Simulation summary

With r2SCAN, we obtain for PdAs (No. 62) a Pd 4d projected DOS at the Fermi level (states/eV per Pd atom) of 0.30, an As 4s projected DOS at the Fermi level (states/eV per As atom) of 0.080 and an As 4p projected DOS at the Fermi level (states/eV per As atom) of 0.47. Calculations on Ti4AuC2Bi (No. 187) with r2SCAN yield a Ti 3d projected DOS at the Fermi level (states/eV per Ti atom) of 0.91, an Au 5d projected DOS at the Fermi level (states/eV per Au atom) of 0.10, a C 2p projected DOS at the Fermi level (states/eV per C atom) of 0.076, a Bi 6s projected DOS at the Fermi level (states/eV per Bi atom) of 0.018 and a Bi 6p projected DOS at the Fermi level (states/eV per Bi atom) of 0.18. With r2SCAN, we obtain for Ca7Pd2Au2 (No. 44) a Ca 3d projected DOS at the Fermi level (states/eV per Ca atom) of 0.35, a Pd 4d projected DOS at the Fermi level (states/eV per Pd atom) of 0.067 and an Au 5d projected DOS at the Fermi level (states/eV per Au atom) of 0.027. With r2SCAN, we obtain for LaAuAl6 (No. 123) a La 5d projected DOS at the Fermi level (states/eV per La atom) of 0.34, a La 4f projected DOS at the Fermi level (states/eV per La atom) of 0.14, an Au 5d projected DOS at the Fermi level (states/eV per Au atom) of 0.045 and an Al 3p projected DOS at the Fermi level (states/eV per Al atom) of 0.15. Calculations on TaPdPt6 (P4/mmm) with r2SCAN yield a Ta 5d projected DOS at the Fermi level (states/eV per Ta atom) of 0.58, a Pd 4d projected DOS at the Fermi level (states/eV per Pd atom) of 0.85 and a Pt 5d projected DOS at the Fermi level (states/eV per Pt atom) of 0.85. Calculations on HfIrZn11 (No. 12) with r2SCAN yield a Hf 5d projected DOS at the Fermi level (states/eV per Hf atom) of 1.06, an Ir 5d projected DOS at the Fermi level (states/eV per Ir atom) of 0.47 and a Zn 3d projected DOS at the Fermi level (states/eV per Zn atom) of 0.008. With r2SCAN, we obtain for HfGa3Al2 (No. 65) a Hf 5d projected DOS at the Fermi level (states/eV per Hf atom) of 0.67, a Ga 4s projected DOS at the Fermi level (states/eV per Ga atom) of 0.089, a Ga 4p projected DOS at the Fermi level (states/eV per Ga atom) of 0.20 and an Al 3p projected DOS at the Fermi level (states/eV per Al atom) of 0.22. Calculations on LaIn7 (No. 225) with r2SCAN yield a La 5d projected DOS at the Fermi level (states/eV per La atom) of 0.77, a La 4f projected DOS at the Fermi level (states/eV per La atom) of 0.17, an In 5s projected DOS at the Fermi level (states/eV per In atom) of 0.12 and an In 5p projected DOS at the Fermi level (states/eV per In atom) of 0.32. With r2SCAN, we obtain for Mg5Sn2Ge2 (No. 64) a Sn 5s projected DOS at the Fermi level (states/eV per Sn atom) of 0.051, a Sn 5p projected DOS at the Fermi level (states/eV per Sn atom) of 0.40, a Ge 4s projected DOS at the Fermi level (states/eV per Ge atom) of 0.007 and a Ge 4p projected DOS at the Fermi level (states/eV per Ge atom) of 0.16. With r2SCAN+rVV10, we obtain for Zr3AsTe3 (No. 11) a Zr 4d projected DOS at the Fermi level (states/eV per Zr atom) of 0.85, an As 4s projected DOS at the Fermi level (states/eV per As atom) of 0.004, an As 4p projected DOS at the Fermi level (states/eV per As atom) of 0.059, a Te 5s projected DOS at the Fermi level (states/eV per Te atom) of 0.008 and a Te 5p projected DOS at the Fermi level (states/eV per Te atom) of 0.14. Calculations on Ca10Bi4O3 (No. 139) with r2SCAN+rVV10 yield a Ca 3d projected DOS at the Fermi level (states/eV per Ca atom) of 0.53, a Bi 6s projected DOS at the Fermi level (states/eV per Bi atom) of 0.021, a Bi 6p projected DOS at the Fermi level (states/eV per Bi atom) of 0.039 and an O 2p projected DOS at the Fermi level (states/eV per O atom) of 0.019. Calculations on TlEu2S3 (No. 164) with r2SCAN+rVV10 yield a Tl 6s projected DOS at the Fermi level (states/eV per Tl atom) of 0.027, a Tl 6p projected DOS at the Fermi level (states/eV per Tl atom) of 0.026, a Eu 5d projected DOS at the Fermi level (states/eV per Eu atom) of 0.066, a Eu 4f projected DOS at the Fermi level (states/eV per Eu atom) of 3.13 and a S 3p projected DOS at the Fermi level (states/eV per S atom) of 0.15. With r2SCAN, we obtain for NdMo6Se8 (No. 148) a Nd 5d projected DOS at the Fermi level (states/eV per Nd atom) of 0.24, a Mo 4d projected DOS at the Fermi level (states/eV per Mo atom) of 0.88 and a Se 4p projected DOS at the Fermi level (states/eV per Se atom) of 0.29. With r2SCAN+rVV10, we obtain for Y2Bi (No. 139) an Y 4d projected DOS at the Fermi level (states/eV per Y atom) of 1.05, a Bi 6s projected DOS at the Fermi level (states/eV per Bi atom) of 0.009 and a Bi 6p projected DOS at the Fermi level (states/eV per Bi atom) of 0.067. Calculations on La2Zn2N3 (C2/m) with r2SCAN yield a La 5d projected DOS at the Fermi level (states/eV per La atom) of 0.12, a La 4f projected DOS at the Fermi level (states/eV per La atom) of 0.036, a Zn 3d projected DOS at the Fermi level (states/eV per Zn atom) of 0.010 and a N 2p projected DOS at the Fermi level (states/eV per N atom) of 0.12. Calculations on Y2RhSi3 (P63/mmc) with r2SCAN yield an Y 4d projected DOS at the Fermi level (states/eV per Y atom) of 0.35, a Rh 4d projected DOS at the Fermi level (states/eV per Rh atom) of 0.28 and a Si 3p projected DOS at the Fermi level (states/eV per Si atom) of 0.15. With r2SCAN, we obtain for MgMnAlS4 (No. 74) a Mn 3d projected DOS at the Fermi level (states/eV per Mn atom) of 0.47, an Al 3p projected DOS at the Fermi level (states/eV per Al atom) of 0.009 and a S 3p projected DOS at the Fermi level (states/eV per S atom) of 0.24. Calculations on Cs2LiTlBr5 (No. 36) with r2SCAN+rVV10 yield a Tl 6s projected DOS at the Fermi level (states/eV per Tl atom) of 0.29, a Tl 6p projected DOS at the Fermi level (states/eV per Tl atom) of 0.040 and a Br 4p projected DOS at the Fermi level (states/eV per Br atom) of 0.089. Calculations on Zr2FeAu (No. 123) with r2SCAN yield a Zr 4d projected DOS at the Fermi level (states/eV per Zr atom) of 0.81, a Fe 3d projected DOS at the Fermi level (states/eV per Fe atom) of 0.55 and an Au 5d projected DOS at the Fermi level (states/eV per Au atom) of 0.14. Calculations on Ra4Au (Pm-3m) with r2SCAN yield a Ra 6d projected DOS at the Fermi level (states/eV per Ra atom) of 0.46 and an Au 5d projected DOS at the Fermi level (states/eV per Au atom) of 0.016. Calculations on Zr3C2Bi (P63/mmc) with r2SCAN yield a Zr 4d projected DOS at the Fermi level (states/eV per Zr atom) of 0.43, a C 2p projected DOS at the Fermi level (states/eV per C atom) of 0.063, a Bi 6s projected DOS at the Fermi level (states/eV per Bi atom) of 0.022 and a Bi 6p projected DOS at the Fermi level (states/eV per Bi atom) of 0.41. With r2SCAN, we obtain for Co3RhAs4 (Pm) a Co 3d projected DOS at the Fermi level (states/eV per Co atom) of 0.43, a Rh 4d projected DOS at the Fermi level (states/eV per Rh atom) of 0.28, an As 4s projected DOS at the Fermi level (states/eV per As atom) of 0.035 and an As 4p projected DOS at the Fermi level (states/eV per As atom) of 0.16. Calculations on Pd3ZnAl2 (No. 123) with r2SCAN yield a Pd 4d projected DOS at the Fermi level (states/eV per Pd atom) of 0.22, a Zn 3d projected DOS at the Fermi level (states/eV per Zn atom) of 0.007 and an Al 3p projected DOS at the Fermi level (states/eV per Al atom) of 0.32. Calculations on ordered Sr0.75Ca0.25 (No. 221) with r2SCAN yield a Sr 4d projected DOS at the Fermi level (states/eV per Sr atom) of 0.65 and a Ca 3d projected DOS at the Fermi level (states/eV per Ca atom) of 0.42.